{"compound": "Sc2Br3Cl3", "space_group": "R3", "method": "r2SCAN+D4", "ΔHf [eV per atom]": -2.2}
{"compound": "Sb2TeI", "space_group": "R-3m", "method": "rev-vdW-DF2", "ΔHf [eV per atom]": -0.2}
{"compound": "NbBa2O4", "space_group": "#139", "method": "r2SCAN+rVV10", "cell volume per atom [A^3/atom]": 16}
{"compound": "TiNiB", "space_group": "Cmcm", "method": "r²SCAN", "minimum plasma frequency over all directions [eV]": 1.59, "maximum directional plasma frequency ωp,max [eV]": 5.22, "RMS Fermi velocity vF,rms [10⁵ m/s]": 3.68, "ρλ product [10⁻¹⁶ Ω m²]": 10.5, "resistivity–mean free path product along the most favorable axis [10⁻¹⁶ Ω m²]": 7.3, "ρλ figure of merit along the least favorable axis [10⁻¹⁶ Ω m²]": 48.3}